{"compound": "Sn2SiGe3", "space_group": "Cm", "system": "+1.5% uniaxial strain along [010], other dimensions held", "method": "PET-OMAD-S (machine-learned potential)", "strain energy per atom [meV/atom]": 1.616, "uniaxial stress (+ tensile, − compressive) [GPa]": 1.319}
{"compound": "ordered NbW₀.₅Mo₀.₅S₄", "space_group": "P3m1", "system": "+2% biaxial strain in the (0001) plane", "method": "PBE+D3(BJ)", "strain energy per atom [meV/atom]": 10.84, "average in-plane stress (tensile positive) [GPa]": 4.957}
{"compound": "In2Ga2PAs2Sb", "space_group": "Pmm2", "system": "+1.6% uniaxial strain along [001], other dimensions held", "method": "PBEsol+D3(BJ)", "strain energy per atom [meV/atom]": 1.605, "uniaxial stress (+ tensile, − compressive) [GPa]": 1.467}
{"compound": "tellurium-I", "system": "-1.5% biaxial strain in the (0001) plane", "method": "PBE+D3(BJ)", "strain energy per atom [meV/atom]": 2.141, "average in-plane stress (tensile positive) [GPa]": -0.745}
{"compound": "Ti2V2Si3Pd", "space_group": "Pm", "system": "+2% uniaxial strain along [001], other dimensions held", "method": "MACE-MPA-0 (machine-learned potential)", "strain energy per atom [meV/atom]": 2.941, "uniaxial stress (+ tensile, − compressive) [GPa]": 3.158}
{"compound": "ZrWMo₂S₈", "space_group": "Pmm2", "system": "-1% uniaxial strain along [100]", "method": "optB88-vdW", "strain energy per atom [meV/atom]": 1.043, "uniaxial stress (+ tensile, − compressive) [GPa]": -1.798}
{"compound": "CaPbPt₃O₈", "space_group": "R3m", "system": "+3% uniaxial strain along [11-20], other dimensions held", "method": "LDA", "remark": "doubtful", "strain energy per atom [meV/atom]": 8.402}
{"compound": "ordered Mg₀.₅Zn₀.₅HfO₃", "space_group": "R3", "system": "+1% biaxial strain in the (11-20) plane", "method": "PET-OMat-S+D3(BJ) (machine-learned potential)", "strain energy per atom [meV/atom]": 2.089, "average in-plane stress (tensile positive) [GPa]": 2.846}
{"compound": "CuAgBr2", "space_group": "R3m", "system": "-3% uniaxial strain along [0001]", "method": "GFN1-xTB (tight binding)", "strain energy per atom [meV/atom]": 2.788, "uniaxial stress (+ tensile, − compressive) [GPa]": -1.042}
{"compound": "wurtzite Si₀.₅Ge₀.₅", "system": "+0.8% biaxial strain in the (10-10) plane", "method": "GFN1-xTB (tight binding)", "strain energy per atom [meV/atom]": 1.364, "average in-plane stress (tensile positive) [GPa]": 1.165}
{"compound": "Ti₂N₂O", "space_group": "Cmc2₁", "system": "-1.5% biaxial strain in the (010) plane", "method": "PBEsol", "strain energy per atom [meV/atom]": 3.080, "average in-plane stress (tensile positive) [GPa]": -1.866}
{"compound": "SnSi₁₁", "space_group": "P3m1", "system": "-1.5% biaxial strain in the (0001) plane", "method": "PET-OMat-S (machine-learned potential)", "strain energy per atom [meV/atom]": 5.548, "average in-plane stress (tensile positive) [GPa]": -2.852}